{"compound": "adsorbate-free AlN(10-10)", "system": "ordered monolayer of the amine C12H27N (R-NH2 → RNH2*, R = dodecyl), packing density 4.32 molecules/nm², 2 per supercell", "method": "optB88-vdW on rev-vdW-DF2 geometries", "remark": "this kind of calculation missed its lab check; such changes were mostly too negative; protons moved, so the layer isn't quite the equation's product", "Φ_coated − Φ_uncoated (step in E_vac at zero band bending) [eV]": -0.62}
{"compound": "Ta(110) (clean surface)", "system": "ordered monolayer of the thiol C11H24S (R-SH → RS* + ½ H2, R = undecyl), packing density 5.21 molecules/nm², 2 per supercell", "method": "optB88-vdW on rev-vdW-DF2 geometries", "remark": "this kind of calculation missed its lab check; such changes were mostly too negative; noisy by about 0.05 eV", "coating-induced work function change [eV]": -2.46}
{"compound": "adsorbate-free NiAl(110)", "system": "ordered monolayer of the phosphonic acid C12H24F3O3P (R-PO(OH)2 → RPO3H* + ½ H2, R = 12,12,12-trifluorododecyl), packing density 2.89 molecules/nm², 1 per supercell", "method": "BEEF-vdW on rev-vdW-DF2 geometries", "remark": "this kind of calculation missed its lab check; such changes were mostly too negative", "coating-induced work function change [eV]": -1.09}
{"compound": "bare RuAl(110)", "system": "ordered monolayer of the carboxylic acid C7HF5O2 (R-COOH → RCOO* + ½ H2, R = pentafluorophenyl), 2.66 molecules per nm², 1 per cell", "method": "BEEF-vdW on rev-vdW-DF2 geometries", "remark": "this kind of calculation missed its lab check; r2SCAN+rVV10's magnetism here may be an artefact; such changes were mostly too negative", "coating-induced work function change [eV]": 0.41}
{"compound": "bare GaN(10-10)", "system": "ordered monolayer of the phosphonic acid C18H39O3P (R-PO(OH)2 → RPO3H* + H*, R = octadecyl, H* on a surface anion), 4.06 molecules per nm², 2 per cell", "method": "r2SCAN+rVV10 on rev-vdW-DF2 geometries", "remark": "this kind of calculation missed its lab check; such changes were mostly too negative; protons moved, so the layer isn't quite the equation's product", "Φ_coated − Φ_uncoated (step in E_vac at zero band bending) [eV]": 0.38}
{"compound": "clean rutile TiO2 (110) surface", "system": "ordered monolayer of the carboxylic acid C9H18O2 (R-COOH → RCOO* + H*, R = octyl, H* on a surface anion), packing density 2.61 molecules/nm², 1 per supercell", "method": "optB88-vdW on rev-vdW-DF2 geometries", "remark": "this kind of calculation missed its lab check; sensitive to the slab's thickness; such changes were mostly too negative", "Φ_coated − Φ_uncoated (step in E_vac at zero band bending) [eV]": -1.42}
{"compound": "bare Al(111)", "system": "ordered monolayer of the thiol C6H5F9S (R-SH → RS* + ½ H2, R = 1H,1H,2H,2H-perfluorohexyl), 2.9 molecules per nm², 1 per cell", "method": "BEEF-vdW on rev-vdW-DF2 geometries", "remark": "this kind of calculation missed its lab check; such changes were mostly too negative; a thicker slab binds a little more weakly", "coating-induced work function change [eV]": 0.27}
{"compound": "hexagonal 4H-SiC(0001) with one OH per top-layer Si", "system": "ordered monolayer of the silanetriol C11H27NO3Si (O-H* + R-Si(OH)3 → O-Si(OH)2R* + H2O, R = 11-aminoundecyl), packing density 4.88 molecules/nm², 2 per supercell", "method": "BEEF-vdW on rev-vdW-DF2 geometries", "remark": "this kind of calculation missed its lab check; on the hexagonally stacked one of this polytype's two terraces; such changes were mostly too negative; the silanes aren't cross-linked; the uncoated slab has two close forms, which differ in work function", "Φ_coated − Φ_uncoated (step in E_vac at zero band bending) [eV]": 0.45}
{"compound": "adsorbate-free ZrN(100)", "system": "ordered monolayer of the thiol C6H6S (R-SH → RS* + ½ H2, R = phenyl), packing density 3.82 molecules/nm², 2 per supercell", "method": "rev-vdW-DF2", "remark": "this kind of calculation missed its lab check; such changes were mostly too negative", "coating-induced work function change [eV]": 0.96}
{"compound": "clean rutile SnO2 (110) surface", "system": "ordered monolayer of the sulfonic acid C6H6O3S (R-SO3H → RSO3* + H*, R = phenyl, H* on a surface anion), packing density 4.66 molecules/nm², 2 per supercell", "method": "BEEF-vdW on rev-vdW-DF2 geometries", "remark": "this kind of calculation missed its lab check; sensitive to the slab's thickness; such changes were mostly too negative; not every molecule is bonded to the surface", "Φ_coated − Φ_uncoated (step in E_vac at zero band bending) [eV]": -1.91}
{"compound": "clean wurtzite ZnO(10-10)", "system": "ordered monolayer of the amine C12H27N (R-NH2 → RNH2*, R = dodecyl), packing density 3.98 molecules/nm², 2 per supercell", "method": "r2SCAN+rVV10 on rev-vdW-DF2 geometries", "remark": "this kind of calculation missed its lab check; such changes were mostly too negative", "Φ_coated − Φ_uncoated (step in E_vac at zero band bending) [eV]": -2.44}
{"compound": "Cu(100) (clean surface)", "system": "ordered monolayer of the alcohol C10H5F17O (R-OH → RO* + ½ H2, R = 1H,1H,2H,2H-perfluorodecyl), packing density 2.63 molecules/nm², 1 per supercell", "method": "optB88-vdW on rev-vdW-DF2 geometries", "remark": "this kind of calculation missed its lab check; such changes were mostly too negative; noisy by about 0.05 eV", "coating-induced work function change [eV]": -0.24}
{"compound": "Au(111) (clean surface)", "system": "ordered monolayer of the sulfonic acid C8H18O3S (R-SO3H → RSO3* + ½ H2, R = octyl), packing density 4.58 molecules/nm², 1 per supercell", "method": "BEEF-vdW on rev-vdW-DF2 geometries", "remark": "this kind of calculation missed its lab check; such changes were mostly too negative; without the herringbone reconstruction", "coating-induced work function change [eV]": -1.24}
{"compound": "bare Ni(111)", "system": "ordered monolayer of the sulfonic acid C12H26O3S (R-SO3H → RSO3* + ½ H2, R = dodecyl), 3.21 molecules per nm², 1 per cell", "method": "rev-vdW-DF2", "remark": "this kind of calculation missed its lab check; such changes were mostly too negative", "coating-induced work function change [eV]": 0.05}
{"compound": "bare CoSi2(111), ending in a Si-Co-Si trilayer", "system": "ordered monolayer of the carboxylic acid C11H5F17O2 (R-COOH → RCOO* + ½ H2, R = 1H,1H,2H,2H-perfluorodecyl), packing density 2.34 molecules/nm², 2 per supercell", "method": "rev-vdW-DF2", "remark": "this kind of calculation missed its lab check; such changes were mostly too negative", "coating-induced work function change [eV]": -1.08}
{"compound": "Rh(111) (clean surface)", "system": "ordered monolayer of the phosphonic acid C12H24F3O3P (R-PO(OH)2 → RPO3H* + ½ H2, R = 12,12,12-trifluorododecyl), packing density 4.02 molecules/nm², 1 per supercell", "method": "BEEF-vdW on rev-vdW-DF2 geometries", "remark": "this kind of calculation missed its lab check; such changes were mostly too negative", "coating-induced work function change [eV]": -0.49}
{"compound": "bare Ir(111)", "system": "ordered monolayer of the phosphonic acid C18H39O3P (R-PO(OH)2 → RPO3* + H2, R = octadecyl), 3.93 molecules per nm², 1 per cell", "method": "BEEF-vdW on rev-vdW-DF2 geometries", "remark": "this kind of calculation missed its lab check; such changes were mostly too negative", "coating-induced work function change [eV]": -1.50}